First-principles data

CaV2B6 in P6/mmm by DFT-PBE -> calculated electronic band gap 0.00 eV
Zn2AlCr3O8 in R-3m by DFT-r2SCAN -> average volume per atom 10.1 A^3/atom